Compound & System & Theory & ΔE (vs. P-6m2 phase) [meV per atom] \\
\hline
CsCl-type CuTi & started as CsCl type & EAM (force field) & -66.83 \\